First-principles data

We ran hybrid DFT (HSE06) on Pd2Ni2GeSi (#99) and found that its formation energy is -0.67 eV per atom. We ran DFT (r2SCAN) on Cd4As5P3 (P2) and found that its formation energy is -0.14 eV per atom. When HfTe (#109) is calculated with DFT (LDA), the formation energy is -0.78 eV per atom. When CsSnP (R3m) is calculated with hybrid DFT (HSE06), the formation energy is -0.33 eV per atom. When SrCl2 (Fm-3m) is measured, the formation enthalpy is -828.4 kJ/mol (298 K). We ran PET-OMAD-S+D3(BJ) (machine-learned potential) on strontium chloride (SrCl2) (#62) and found that its formation energy is -2.66 eV per atom. We ran PET-OMat-S (machine-learned potential) on Co4Ni2AlIn5 (#139) and found that its formation energy is -0.02 eV per atom. When HfZrTa2Ge2 (#107) is calculated with r²SCAN+SOC, the formation energy is -0.67 eV per atom. We ran DFT (r2SCAN) on MgCd3Hg2Se2Te4 (P1) and found that its formation energy is -0.58 eV per atom.